First-principles data

Q: What does HSE06 on r2SCAN geometries give for an In atom (neighbours O at 2.02, 2.09, 2.11, 2.17 and 2.22 Å; nearest metal Zn at 3.04 Å; 4.54 Å from the defect) at interstitial H (charge 0; as H on metal; nearest metals Zn at 1.7 Å, Zn at 1.9 Å, In at 2.7 Å, Ga at 2.9 Å and Ga at 3.1 Å) in amorphous InGaZnO4 (cooled at 270 K/ps) (remark: a learned potential made the glass; the structure isn't a minimum in HSE06; this method's Ga and In couplings were 30 to 70% too small in two measured radicals; the isotropic part lacks core polarization; this form is never the stable one in HSE06)?
A: The isotropic hyperfine constant A_iso of ¹¹⁵In is -30.0 MHz, the smallest-magnitude principal value of the ¹¹⁵In hyperfine tensor is -28.0 MHz, the principal ¹¹⁵In hyperfine coupling constant of intermediate magnitude is -30.7 MHz and the largest-magnitude eigenvalue of the In-115 hyperfine matrix is -31.4 MHz.